| formula | symmetry | case | functional | result | experiment |
|---|---|---|---|---|---|
| Mo2N | P-31m | - | PBEsol | energy of formation -0.42 eV/atom | Mo2N (phase not stated): formation enthalpy = -19.5 kcal/mol (298.15 K, combustion calorimetry) |
| hafnium lead carbide (Hf2PbC) | No. 194 | (0001) plane strained biaxially by +0.75% | N12 | volume 17.6 Å³/atom | - |